| crystal | space group | case | experimental value | theory | remark | result |
|---|---|---|---|---|---|---|
| hexagonal Mn3Pt | P63/mmc, no. 194 | lattice fixed to that of Mn3Pb | unstrained Mn3Pt (phase not stated): ordered moment = 3 μB (for Mn, 77 K, atomically ordered) | DFT-LDA | - | electronic DOS in a window of about ±0.2 eV centered on the Fermi energy 0.978 states/eV per atom; spin polarization around the Fermi energy -63.11 %; maximum atom-resolved spin moment 4.034 μB |
| monoclinic Sc2AlN3 | P2/m, no. 10 | - | - | DFT (PBEsol) | - | average volume per atom 10.3 Å³ per atom |
| PdAl | R-3m | - | - | HISS | - | theoretical band gap 0.00 eV |
| GeSiS4 | I-4 | - | - | DFT-LDA | doubtful | orientationally averaged effective hole mass (harmonic average) 1.009 m_0 |
| triclinic CsTlAg2Br3Cl | P1, no. 1 | - | - | DFT (r2SCAN) | - | orientationally averaged effective hole mass (harmonic average) 0.890 m_0; highest zone-center phonon frequency of the computed cell 263.7 cm⁻¹ |
| orthorhombic Al2STe2 | Imm2, no. 44 | - | - | HISS | without LO-TO splitting | top zone-centre optical mode 489 cm⁻¹ |
| tetragonal Zr2NiAs4 | P-4m2, no. 115 | - | - | hybrid DFT (HSE06) | - | average volume per atom 17.7 Å³ per atom |
| trigonal WMo5N3 | P3m1, no. 156 | - | - | DFT (PBEsol) | - | average volume per atom 11.8 Å³ per atom |
| tetragonal ordered Mg0.25Hg0.25Zn0.5Se | P-4m2, no. 115 | - | - | DFT (r2SCAN) | - | orientationally averaged effective hole mass (harmonic average) 0.305 m_0 |
| YTlGeI6 | P312 | - | - | mBEEF | - | theoretical Eg^dir 3.207 eV |
| ScAlN2 | R3m | +3% uniaxial strain along [0001] | - | hybrid DFT (HSE06) | - | theoretical Eg^dir 4.466 eV |
| rhombohedral ZnAl4Sb4S | R3m, no. 160 | applied [0001]–[1-100] shear of +3.38% | - | DFT-LDA | - | E_strain 2.565 meV/atom; shearing stress (τ) 0.905 GPa |